SOGGA11 gives the neutral point defect v_La in cubic LaPd3S4 [#223] (32-atom supercell) a theoretical gap between filled and empty levels of 0.000 eV.
r2SCAN meta-GGA predicts that the neutral point defect In_S in trigonal Ga3InSTe3 [#156] (32-atom supercell) (remark: doubtful: the moment doesn't fit the electron count, so bands are partly filled on this k-mesh) has a theoretical gap between filled and empty levels of 0.000 eV.
r2SCAN meta-GGA gives the point defect Sb_S (site 3 of 6) in monoclinic Hg2S3TeZn2 [#6] (1 of 12 replaced) a theoretical gap between filled and empty levels of 0.000 eV.
HSE06 hybrid DFT gives Sn2Pt2S3Se5 [P3m1] a theoretical gap between filled and empty levels of 0.094 eV.
HSE06 hybrid DFT predicts that the neutral point defect v_In (site 1 of 2) in orthorhombic As6BGa3In2 [#25] (24-atom supercell) has a theoretical gap between filled and empty levels of 0.000 eV.
HSE06 hybrid DFT predicts that the point defect Cr_Mg in akimotoite (magnesium metasilicate) [#148] (1 of 8 replaced) has a theoretical gap between filled and empty levels of 3.420 eV, a net spin moment of the cell of 4 μB and a largest spin moment on one atom of 3.659 μB.
HISS gives the neutral point defect Ge_i in trigonal GeSeSnTe [#156] (48-atom supercell) a theoretical gap between filled and empty levels of 0.000 eV.
DFT (PBEsol) gives orthorhombic GaMg2MnN4 [#31] a theoretical gap between filled and empty levels of 0.023 eV.
HSE06 hybrid DFT gives a neutral Se-on-Bi antisite in MnBi2Se4 [I41/amd] (28-atom cell) a theoretical gap between filled and empty levels of 0.421 eV and a largest spin moment on one atom of 4.434 μB.
HSE06 hybrid DFT gives Ru substituting for Mo in scheelite-type CaMoO4 [I41/a] (1 in 4) a theoretical gap between filled and empty levels of 2.392 eV, a net spin moment of the cell of 2 μB and a largest spin moment on one atom of 1.160 μB.
DFT-LDA gives the neutral point defect v_P (site 2 of 5) in triclinic Al3AsIn3P5 [#1] (24-atom supercell) a theoretical gap between filled and empty levels of 0.000 eV.
M11 gives the point defect Cu_Cd (site 1 of 3) in monoclinic Cd5S3Se2 [#5] (1 of 15 replaced) a theoretical gap between filled and empty levels of 5.734 eV, a net spin moment of the cell of 1 μB and a largest spin moment on one atom of 0.696 μB.